Calculated properties

Q: What does r2SCAN+D4 give for AlBr3 [P2_1/c, monoclinic]?
A: The magnetic moment is 0.00 μ_B/atom.

Q: What does DFT-r2SCAN give for Na3GaSiO5 [Pna2_1, orthorhombic]?
A: The magnetic moment is 0.00 μ_B/atom.

Task: estimate the DFT-r2SCAN result for Tb2Au3Tl11 [P4/mmm, tetragonal] (remark: 4f moments left out).
Answer: magnetic moment 0.00 μ_B/atom

Q: What does DFT-r2SCAN give for HfZrRe2Tc2 [R3m, rhombohedral]?
A: The magnetic moment is 0.00 μ_B/atom.

Q: What does DFT-PBE give for CsHgCl3 [P3_221, trigonal]?
A: The magnetic moment is 0.00 μ_B/atom.

Q: What does DFT-PBE give for Sc3Hf [P-6m2, hexagonal]?
A: The magnetic moment is 0.25 μ_B/atom.

Q: What does DFT-r2SCAN give for ZrReNi2B2 [Cmmm, orthorhombic]?
A: The magnetic moment is 0.00 μ_B/atom.

Q: What does DFT-PBE give for Ca2AsH [P-3m1, trigonal]?
A: The magnetic moment is 0.00 μ_B/atom.

Q: What does DFT-r2SCAN give for U3Pt2AuGa3 [P-62m, hexagonal]?
A: The magnetic moment is 0.85 μ_B/atom.

Q: What does DFT-r2SCAN give for NaInSn2Sb4 [I-4, tetragonal]?
A: The magnetic moment is 0.00 μ_B/atom.

Task: estimate the DFT-r2SCAN result for Ca6MgNi2 [Immm, orthorhombic].
Answer: magnetic moment 0.00 μ_B/atom

Task: estimate the DFT-HSE06 result for BaReO3 [Pm-3m, cubic].
Answer: magnetic moment 0.00 μ_B/atom

Q: What does r2SCAN+rVV10 give for SiP2 [P2, monoclinic]?
A: The magnetic moment is 0.00 μ_B/atom.

Task: estimate the DFT-r2SCAN result for Np3Rh4Ge4 [Immm, orthorhombic].
Answer: magnetic moment 0.00 μ_B/atom

Task: estimate the DFT-r2SCAN result for Ti5Nb7Cu2 [P4mm, tetragonal] (remark: the magnetic order is undecided).
Answer: magnetic moment 0.15 μ_B/atom

Task: estimate the DFT-PBE result for BaGeO3 [P2_12_12_1, orthorhombic].
Answer: magnetic moment 0.00 μ_B/atom

Task: estimate the DFT-r2SCAN result for RbNbWO6 [P3, trigonal].
Answer: magnetic moment 0.00 μ_B/atom

Q: What does DFT-r2SCAN give for Pd2PbBi [Cm, monoclinic]?
A: The magnetic moment is 0.00 μ_B/atom.

Task: estimate the DFT-r2SCAN result for Nb2V3Ir [R-3m, rhombohedral].
Answer: magnetic moment 0.00 μ_B/atom

Task: estimate the HSEsol result for CsICl2 [R-3m, rhombohedral].
Answer: magnetic moment 0.00 μ_B/atom

Task: estimate the DFT-r2SCAN result for BaLu2HfO6 [R3].
Answer: magnetic moment 0.00 μ_B/atom

Q: What does DFT-r2SCAN give for ScIr5Zn4 [C2/m, monoclinic]?
A: The magnetic moment is 0.00 μ_B/atom.

Task: estimate the DFT-r2SCAN result for In7GeIrO8 [F-43m, cubic].
Answer: magnetic moment 0.00 μ_B/atom

Task: estimate the DFT-PBE result for NpOsPt [Cm].
Answer: magnetic moment 1.15 μ_B/atom

Task: estimate the DFT-r2SCAN result for BaUO4 [R-3m, rhombohedral].
Answer: magnetic moment 0.00 μ_B/atom

Task: estimate the DFT-PBE result for Ba2SmBiO6 [C2/m] (remark: 4f moments left out).
Answer: magnetic moment 0.00 μ_B/atom

Task: estimate the DFT-r2SCAN result for ScIrInAl4 [P4/mmm, tetragonal].
Answer: magnetic moment 0.00 μ_B/atom

Q: What does DFT-r2SCAN give for Li2Ni3CuGe2 [P-4m2]?
A: The magnetic moment is 0.00 μ_B/atom.

Q: What does r2SCAN+rVV10 give for ScCrO3 [Pnma]?
A: The magnetic moment is 0.00 μ_B/atom.

Q: What does rev-vdW-DF2 give for PdSe6I2 [P-1, triclinic]?
A: The magnetic moment is 0.00 μ_B/atom.

Task: estimate the r2SCAN+rVV10 result for Cs2TcI4Cl2 [I4/mmm, tetragonal].
Answer: magnetic moment 0.00 μ_B/atom

Q: What does DFT-HSE06 give for LiYTeSe [C2/m, monoclinic]?
A: The magnetic moment is 0.00 μ_B/atom.